Computed values

We ran HSE12 on Pt4Pd3Au5 (space group Cm) and found that its calculated band gap is 0.00 eV.

We ran HSE06 on Ag2CdSe4Si (space group I-42m, #121) and found that its calculated band gap is 1.35 eV.

When S3SeSnTi (space group Pm, #6) is calculated with OFR2, the calculated band gap is 0.00 eV.

We ran r²SCAN+rVV10 on LiCo2Ge (space group Fm-3m) and found that its calculated band gap is 0.00 eV.

When AuZn (space group P4/nmm) is calculated with HSEsol, the calculated band gap is 0.00 eV. As measured, AuZn (CsCl type, Pm-3m) has a band gap of 0 eV (a metal, no gap).

We ran HSE12s on InNTiY2 (space group P4/mmm, #123) and found that its calculated band gap is 0.00 eV.

When AlCaNO (space group Pmc21, #26) is calculated with HSE06, the calculated band gap is 3.06 eV.

We ran HSE12 on Al5Ni4Ru (space group P4/mmm, #123) and found that its calculated band gap is 0.00 eV.